formula	case	theory	remark	result
Br adsorbed on clean Al(110), coverage 8.9 nm⁻²	surface area of 0.90 nm² per cell	r2SCAN+rVV10	a rebuilt layer, which a real surface needn't reach; from a provisional projection	initial-state average ICOHP of the back bonds to Al left unbroken, for surface Al that gains 1 added Br neighbours -2.19 eV; mean ICOHP of the intact Al–Al back bonds after modification, for surface Al bonded to 1 added Br -2.15 eV
otherwise bare amorphous Al2O3 slab carrying 9.9 adsorbed HF per nm²	surface area of 1.11 nm² per cell	r2SCAN+rVV10	a rebuilt layer, which a real surface needn't reach; from a provisional projection; one patch of a glass that a learned potential made; the slab may be too thin	mean pre-modification ICOHP of the unbroken back bonds to Al for a lifted surface O atom that binds 2 added H -7.02 eV; average ICOHP(O–Al) after modification over the back bonds that remain intact for a lifted surface O bound to 2 added H -4.24 eV
bare NiAl(110) following hydrogen adsorption, 17.3 × 10¹⁴ cm⁻² H added	surface area of 0.92 nm² per cell	r2SCAN+rVV10	from a provisional projection	mean ICOHP of the intact Ni–Al back bonds before modification, for surface Ni bonded to 3 H of the added atoms -1.56 eV; ICOHP_avg,after of retained Ni–Al back bonds for surface Ni coordinated by 3 added H -1.11 eV
bare RuAl(110) following sulfur adsorption, 1.0 × 10¹⁴ cm⁻² S added	surface area of 1.00 nm² per cell	r2SCAN+rVV10	from a provisional projection; r2SCAN+rVV10's magnetism here may be an artefact	mean ICOHP of the intact Ru–Al back bonds before modification, for surface Ru bonded to 1 S of the added atoms -1.94 eV; ICOHP_avg,after of retained Ru–Al back bonds for surface Ru coordinated by 1 added S -1.72 eV
bare AlN(10-10) following hydrogen adsorption, 8.6 × 10¹⁴ cm⁻² H added	surface area of 0.93 nm² per cell	r2SCAN+rVV10	from a provisional projection	mean ICOHP of the intact N–Al back bonds before modification, for surface N bonded to 1 H of the added atoms -6.81 eV; ICOHP_avg,after of retained N–Al back bonds for surface N coordinated by 1 added H -5.46 eV